According to rev-vdW-DF2, Ga_Mo in MoSi$_{2}$(112) (tetragonal, Si-terminated, site depth 5.0 Å) has a height of Ga above the clean surface's top atoms of -4.93 Å, a displacement of Ga from the lattice site of 0.11 Å, a distance from Ga to the nearest Si of 2.67 Å, a distance from Ga to the nearest Mo of 3.12 Å, a Bader charge of Ga of 0.21 e and a largest displacement of a host atom of 0.29 Å.
At the rev-vdW-DF2 level, Ga in place of one Mo atom 2.4 Å below the Si-terminated Mo3Si(110) surface shows a height of Ga above the clean surface's top atoms of -2.43 Å, a displacement of Ga from the lattice site of 0.09 Å, a distance from Ga to the nearest Si of 2.50 Å, a distance from Ga to the nearest Mo of 2.51 Å, a Bader charge of Ga of 0.07 e and a largest displacement of a host atom of 0.12 Å.
At the rev-vdW-DF2 level, the RhAl(110) slab with one Ga atom substituted at the Rh site 2.3 Å below its Al/Rh-terminated surface shows a height of Ga above the clean surface's top atoms of -1.91 Å, a displacement of Ga from the lattice site of 0.34 Å, a distance from Ga to the nearest Rh of 2.64 Å, a distance from Ga to the nearest Al of 2.67 Å, a Bader charge of Ga of -0.21 e and a largest displacement of a host atom of 0.37 Å.
According to rev-vdW-DF2, gallium replacing one aluminum atom in the outermost layer of the (110) surface of CoAl terminated by aluminum and cobalt has a height of Ga above the clean surface's top atoms of 0.10 Å, a displacement of Ga from the lattice site of 0.10 Å, a distance from Ga to the nearest Co of 2.46 Å, a distance from Ga to the nearest Al of 2.84 Å, a Bader charge of Ga of 0.10 e and a largest displacement of a host atom of 0.02 Å.
According to rev-vdW-DF2, Ga in place of one Ru atom 3.0 Å below the Ru(10-10) surface has a height of Ga above the clean surface's top atoms of -3.04 Å, a displacement of Ga from the lattice site of 0.04 Å, a distance from Ga to the nearest Ru of 2.67 Å, a Bader charge of Ga of 0.46 e and a largest displacement of a host atom of 0.04 Å.
According to rev-vdW-DF2, one Ga dopant at a first-layer Pd lattice site of the Pd(100) slab has a height of Ga above the clean surface's top atoms of -0.11 Å, a displacement of Ga from the lattice site of 0.11 Å, a distance from Ga to the nearest Pd of 2.66 Å, a Bader charge of Ga of 0.57 e and a largest displacement of a host atom of 0.08 Å.
According to rev-vdW-DF2, a single gallium solute atom on a substitutional site 2.3 Å below the (111) surface of platinum has a height of Ga above the clean surface's top atoms of -2.20 Å, a displacement of Ga from the lattice site of 0.10 Å, a distance from Ga to the nearest Pt of 2.70 Å, a Bader charge of Ga of 0.97 e and a largest displacement of a host atom of 0.07 Å.
At the rev-vdW-DF2 level, Ga substituting for one Cu atom at a depth of 3.5 Å in Al-terminated θ-CuAl$_{2}$(001) shows a height of Ga above the clean surface's top atoms of -3.39 Å, a displacement of Ga from the lattice site of 0.07 Å, a distance from Ga to the nearest Cu of 2.44 Å, a distance from Ga to the nearest Al of 2.66 Å, a Bader charge of Ga of -1.38 e and a largest displacement of a host atom of 0.14 Å.
At the rev-vdW-DF2 level, Ga substituting for one Ni atom 4.0 Å beneath the (111) surface of ferromagnetic Ni shows a height of Ga above the clean surface's top atoms of -3.99 Å, a displacement of Ga from the lattice site of 0.02 Å, a distance from Ga to the nearest Ni of 2.48 Å, a Bader charge of Ga of 0.43 e, a change in the slab's magnetic moment of -2.2 μB and a largest displacement of a host atom of 0.05 Å.
At the rev-vdW-DF2 level, Ga filling a single Rh vacancy 3.3 Å beneath the MnP-type RhSi(011) surface with Si termination (indices refer to a cell with b < a < c) (remark: a whole plane shifted sideways, so it may depend on the slab's size) shows a height of Ga above the clean surface's top atoms of -3.15 Å, a displacement of Ga from the lattice site of 0.18 Å, a distance from Ga to the nearest Si of 2.54 Å, a distance from Ga to the nearest Rh of 2.68 Å, a Bader charge of Ga of 0.38 e and a largest displacement of a host atom of 0.36 Å.
According to rev-vdW-DF2, Ga in place of one Co atom 0.1 Å below the Co/Si-terminated CoSi(100) surface has a height of Ga above the clean surface's top atoms of 0.61 Å, a displacement of Ga from the lattice site of 0.69 Å, a distance from Ga to the nearest Si of 2.51 Å, a distance from Ga to the nearest Co of 2.77 Å, a Bader charge of Ga of 0.17 e and a largest displacement of a host atom of 0.17 Å.
According to rev-vdW-DF2, a single gallium solute atom on a substitutional site 1.5 Å below the (100) surface of tungsten has a height of Ga above the clean surface's top atoms of -1.48 Å, a displacement of Ga from the lattice site of 0.15 Å, a distance from Ga to the nearest W of 2.58 Å, a Bader charge of Ga of -0.05 e and a largest displacement of a host atom of 0.09 Å.